Computed values

As measured, V on CdTe has a Schottky barrier for holes of 1.07 eV. Calculations on V on CdTe(110) with r2SCAN with HSE06 band edges (remark: this method failed a lab check: a barrier's change between two contacts on one III–V crystal; this method failed a lab check: a barrier's change between two nitrides or other such compounds on Si or Ge) yield an electron injection barrier of -0.15 eV and a hole injection barrier of 1.39 eV.